Computed values

| Crystal | Space group | Functional | Result |
|---|---|---|---|
| Nb-Mo compound NbMo | Pm3̄m, No. 221 | r2SCAN | Drude plasma frequency 8.41 eV; root mean square (RMS) electron velocity on the Fermi surface 9.02 ×10⁵ m/s; product of resistivity and mean free path 6.48 ×10⁻¹⁶ Ω m² |
| Ta3GaSi | Cmmm | r2SCAN | unscreened Drude plasma energy 3.22 eV; minimum principal-axis bare plasma energy ħω_p,min 3.03 eV; lowest plasmon energy 20.54 eV; solar absorptance of an opaque sample 44 %; daylight transmittance of a 10 nm film 23 %; hyperbolic window width 0.00 eV |
| BiSbAs | C2/m, No. 12 | r²SCAN+rVV10 | Drude plasma frequency 2.13 eV; root mean square (RMS) electron velocity on the Fermi surface 6.88 ×10⁵ m/s; product of resistivity and mean free path 77.8 ×10⁻¹⁶ Ω m²; lowest Drude plasma frequency 2.01 eV; largest intraband plasma frequency 2.31 eV; resistivity scaling figure of merit ρλ for the best axis 67.2 ×10⁻¹⁶ Ω m² |
| C₈N₂F₄ | P2₁2₁2₁, No. 19 | r²SCAN+rVV10 shifted to the HSE06 gap | na(589 nm) 1.96; RI at 589 nm (along b) 1.82; refractive index at 589 nm for light polarized along c 1.76 |
| rhodium fluoride (RhF₅) | C2/c, No. 15 | r²SCAN+rVV10 | number of electrons in occupied 4d states per Rh atom 6.4; centroid of the occupied Rh 4d PDOS (E_VBM = 0) -4.53 eV; number of electrons in occupied 2p states per F atom 5.4; centroid of the occupied F 2p PDOS (E_VBM = 0) -3.41 eV |
| gold vanadium iodide (AuVI₆) | C2/m, No. 12 | HSE06 | calculated smallest direct gap 0.73 eV |
| scandium niobium nitride (Sc₅NbN₆) | C2/m, No. 12 | r2SCAN | G 179 GPa; Young's modulus of elasticity 427 GPa; Poisson coefficient 0.19; crystallographic density Dx 4.99 g/cm³; bulk modulus 233 GPa; universal anisotropy index A^U 0.00 |
| Fe2PtO6 | Pnnm | HSE06 | calculated smallest direct gap 0.62 eV |